Calculated properties

- MoZnO₄ (space group P2/c, #13), Ge substitutional on O (Ge_O) (2-fold site), 12.5% Ge-doped: r²SCAN+D3(BJ) cell spin magnetic moment 2 μB
- Bi₄Pt₂RbCs₃ (space group Amm2, #38): HSE06 mean Rb–neighbor distance (2 nearest neighbors) 3.346 Å
- AgNaC₂ (space group P4/mmm, #123): HSE06 ΔEf 0.39 eV atom⁻¹
- Ga₂In₂Ti₂Ca (space group Imm2, #44): LDA V/N 18.7 Å3/atom
- AlNaSe₂ (space group I4̄2d, #122): GW (G0W0@r²SCAN) calculated Eg (direct) 4.292 eV
- Cu₆Ag (space group Immm, #71), (1 0 0) facet, film thickness 5.3 Å: PBEsol calculated band gap Eg 0.00 eV
- Co₃FeMo (space group P1, #1): r2SCAN V/N 12.0 Å3/atom
- Al₁₅Co₄Mn₁₂Ge (space group I4mm, #107): r²SCAN+rVV10 average DOS within approximately ±0.4 eV of the Fermi level 0.462 states/eV per atom, spin polarization P close to the Fermi level -28.04 %, highest spin magnetic moment among all atomic sites 2.883 μB
- MnAlSi (space group P4/nmm), (001) surface, 11.4 Å film: MACE-MPA-0 (machine-learned potential) surface energy 1.60 J m-2
- ZnTlCl₃ (space group C2/m, #12), (0 0 1) facet, film thickness 19.4 Å: vdW-DF3-opt1 (remark: doubtful: the cell may not be fully relaxed) IP 7.20 eV
- LuRbFr₂F₆ (space group Fm3̄m, #225): HSE06 lattice constant a 9.725 Å, density 5.925 g/cc, mean NN distance 2.460 Å, minimum atomic pair distance r_min 2.139 Å
- Sc2Mn2CSi2 (space group I4/mmm), (100) surface, 7.5 Å film: r²SCAN+rVV10 average DOS within approximately ±0.2 eV of the Fermi level 0.598 states/eV per atom, spin polarization P close to the Fermi level -19.49 %, highest spin magnetic moment among all atomic sites 3.287 μB